DFT results

According to rev-vdW-DF2, Ga3AlSe2S2 in P3m1 (+2.4% [1-100] uniaxial strain, lateral dimensions fixed) has an average electron effective mass of 0.16 m0.

When SiO2 (amorphous) is measured, the electron mass is 0.5 m_e (film, tunnelling effective mass, thermally grown thin oxide, Fowler-Nordheim tunnelling). According to MVS, coesite (SiO2) (+2% biaxial strain parallel to (100)) has an average electron effective mass of 0.48 m0.

At the DFT-r2SCAN level, GaAl4PAs4 in R3m (+1.12% shear strain between [1-100] and [11-20]) (remark: doubtful) shows an average electron effective mass of 0.34 m0.

According to AM05, CsAlTe2 in C2/c has an average electron effective mass of 0.73 m0.

At the DFT-r2SCAN level, Ba5B3O9F in Cm shows an average electron effective mass of 0.61 m0.

At the MGGAC level, GaBNP in C2/m shows an average electron effective mass of 0.45 m0.

At the r2SCAN+D3(BJ) level, C3H8ClNO4 in P21/c (at 4 GPa) shows an average electron effective mass of 1.41 m0.

At the SCAN+rVV10 level, MgCdZnHgTe4 in Pmm2 shows an average electron effective mass of 0.08 m0.

According to DFT-PBEsol, MgHg2Zn3Te6 in P3m1 (under biaxial strain of -3.6% in the (10-10) plane, other dimensions fixed) has an average electron effective mass of 0.06 m0.

According to rev-vdW-DF2, CuAs2O4 in P42/mbc (-0.75% biaxial strain in the (110) plane) (remark: doubtful) has an average electron effective mass of 2.57 m0.

At the MS2 level, Ba3TiO5 in P-43m shows an average electron effective mass of 0.45 m0.

According to AK13, ScHTeSe in Cmc21 has an average electron effective mass of 0.87 m0.